Calculated properties

| compound | space group | method | result |
|---|---|---|---|
| BaYb(CN2)Cl2 | Cm | r2SCAN shifted to the HSE06 gap | lowest photon energy with direct absorption coefficient α_dir ≥ 1 μm⁻¹ 2.93 eV; calculated absorption edge offset above E_g 0.15 eV; lowest photon energy with direct absorption coefficient α_dir ≥ 10 μm⁻¹ 3.20 eV; α at 589 nm (direct transitions only) 0.00 per μm; η_max of an ideal 0.5 μm thick solar cell (direct transitions only) 5.3 % |
| BaTeS₂O₈ | #12 | r2SCAN shifted to the HSE06 gap | refractive index (589 nm, 24° from c) 1.74; real part of the refractive index for E ∥ b at 589 nm 1.92; index of refraction at 589 nm along a principal axis tilted 54° from a 1.92 |
| ScFeB₄ | #55 | r²SCAN | total magnetic moment per atom 0.00 μ_B/atom |
| Sc₄ZnGeC₂ | #187 | r²SCAN | Bader volume averaged over Sc sites 10.8 Å³; Bader volume averaged over Zn sites 28.1 Å³; Bader volume averaged over Ge sites 28.1 Å³; Bader volume averaged over C sites 17.7 Å³ |
| C₁₂H₈CuN₅S₂ | #2 | r2SCAN+rVV10 | electron effective mass at 13° from the normal to the ac plane 3.4 m₀; electron effective mass at 12° from the a axis 6.0 m₀; effective mass of electrons at an angle of 14° to the normal of the ab plane 15 m₀ |
| MoNiPd | #44 | r²SCAN | lightness in the CIE L*a*b* color space 83; a* 0.00; CIELAB b* (+ yellow, − blue) -4; chroma (C*_ab) 4 |
| Ca8Fe5Al3O20 | P1 | r2SCAN+U | energy offset ΔE to the next same-spin valence band 0.22 eV |
| La₂CoCuN | #123 | r²SCAN | Bader volume averaged over La sites 22.4 Å³; Bader volume averaged over Co sites 17.3 Å³; Bader volume averaged over Cu sites 24.8 Å³; Bader volume averaged over N sites 12.0 Å³ |